Computed values

Q: What does rVV10 give for β-As2Te3 (R-3m) (+1.6% biaxial strain in the (0001) plane)?
A: The lowest optical phonon frequency at Γ (imaginary shown as negative) is -59.22 cm^-1.

Task: estimate the DFT (PBEsol) result for CrY2N (R-3m).
Answer: lowest optical phonon frequency at Γ (imaginary shown as negative) 100.6 cm^-1

Q: What does DFT (PBEsol) give for MgPb4TeSe4 (I4/m)?
A: The lowest optical phonon frequency at Γ (imaginary shown as negative) is 39.44 cm^-1.

Task: estimate the r2SCAN meta-GGA result for ordered MgSe0.25Te0.75 (I-42m) (-1.6% biaxial strain in the (001) plane).
Answer: lowest optical phonon frequency at Γ (imaginary shown as negative) 60.72 cm^-1, direction-averaged optical dielectric constant 4.837, directionally averaged long-wavelength refractive index 2.199 and Δn (n_e − n_o) 0.014

Q: What does PET-OMat-S (machine-learned potential) give for GaZnAu2La (I-4m2) (remark: doubtful: it relaxed to a cell whose proportions differ from the given one's by over 8%)?
A: The lowest optical phonon frequency at Γ (imaginary shown as negative) is 45.66 cm^-1.

Task: estimate the r2SCAN meta-GGA result for Be4CdTe5 (I-4m2) (-1.6% uniaxial strain along [001]).
Answer: lowest optical phonon frequency at Γ (imaginary shown as negative) 40.80 cm^-1

Task: estimate the SevenNet-0 (machine-learned potential) result for CaLa2Ga3 (P4/mmm).
Answer: lowest optical phonon frequency at Γ (imaginary shown as negative) 43.52 cm^-1

Task: estimate the r2SCAN meta-GGA result for InCsSe2 (I-4m2) (on the lattice of CsInTe2).
Answer: lowest optical phonon frequency at Γ (imaginary shown as negative) 25.43 cm^-1

Q: What does HSE12s give for Nb2TiSrO8 (C2/m)?
A: The lowest optical phonon frequency at Γ (imaginary shown as negative) is 73.13 cm^-1.

Q: What does vdW-DF2 give for AuLiH2 (R-3m) (-2% uniaxial strain along [11-20])?
A: The lowest optical phonon frequency at Γ (imaginary shown as negative) is 142.9 cm^-1.

Task: estimate the DFT-LDA result for B2 AlCo (Pm-3m) (+3% biaxial strain in the (111) plane, other dimensions held).
Answer: lowest optical phonon frequency at Γ (imaginary shown as negative) 299.8 cm^-1

Q: What does DFT (PBEsol) give for Sc4As3S (Cmmm) (-2% biaxial strain in the (001) plane)?
A: The lowest optical phonon frequency at Γ (imaginary shown as negative) is 115.2 cm^-1.

Q: What does MACE-MPA-0+D3(BJ) (machine-learned potential) give for Sc2SSeH2 (P-3m1)?
A: The lowest optical phonon frequency at Γ (imaginary shown as negative) is 128.1 cm^-1.

Q: What does r2SCAN meta-GGA give for SnSrF6 (P312) (+3.6% shear strain between [11-20] and [1-100])?
A: The lowest optical phonon frequency at Γ (imaginary shown as negative) is 50.94 cm^-1, the direction-averaged optical dielectric constant is 1.974 and the directionally averaged long-wavelength refractive index is 1.405.

Q: What does r2SCAN meta-GGA give for zincblende InN (-4.5% biaxial strain in the (110) plane)?
A: The lowest optical phonon frequency at Γ (imaginary shown as negative) is 479.7 cm^-1.

Task: estimate the PET-OMat-S (machine-learned potential) result for RuNaF6 (R-3) (+1% biaxial strain in the (0001) plane) (remark: doubtful: it relaxed to a cell whose proportions differ from the given one's by over 8%).
Answer: lowest optical phonon frequency at Γ (imaginary shown as negative) 43.89 cm^-1

Task: estimate the PET-MAD-S 1.6+D3(BJ) (machine-learned potential) result for Ag2Ba2SeTeH2 (P4mm).
Answer: lowest optical phonon frequency at Γ (imaginary shown as negative) 51.64 cm^-1

Task: estimate the HSE06 hybrid DFT result for AgHf5 (P4/mmm).
Answer: lowest optical phonon frequency at Γ (imaginary shown as negative) 56.30 cm^-1

Q: What does r2SCAN meta-GGA give for ordered In0.8Al0.2As0.6Sb0.4 (R3m) (-0.75% biaxial strain in the (0001) plane)?
A: The lowest optical phonon frequency at Γ (imaginary shown as negative) is 28.59 cm^-1.

Task: estimate the SevenNet-l3i5 (machine-learned potential) result for β-GaCo (+6.75% shear strain between [001] and [110]).
Answer: lowest optical phonon frequency at Γ (imaginary shown as negative) 196.4 cm^-1

Task: estimate the rVV10 result for GaNaSTe (P-3m1).
Answer: lowest optical phonon frequency at Γ (imaginary shown as negative) -28.22 cm^-1

Task: estimate the HSE06 hybrid DFT result for ZnCd2CaSe4 (R3m) (at 1 GPa).
Answer: lowest optical phonon frequency at Γ (imaginary shown as negative) 17.83 cm^-1

Q: What does HSE06 hybrid DFT give for Pd5Os (Cmmm)?
A: The lowest optical phonon frequency at Γ (imaginary shown as negative) is 118.6 cm^-1.

Task: estimate the r2SCAN meta-GGA result for triclinic CuWO4 (P-1) (remark: not the ground state).
Answer: lowest optical phonon frequency at Γ (imaginary shown as negative) 94.04 cm^-1